DFT results

InCuEr [P-62m] / DFT (r2SCAN) (remark: metallic, and in good metals electrons carry most of the heat) / bulk over shear modulus: 1.90 / longitudinal sound speed: 3.97 km/s / transverse sound speed: 2.21 km/s / mean sound speed: 2.46 km/s / Debye temperature: 269 K / minimum lattice thermal conductivity: 0.63 W/(m K)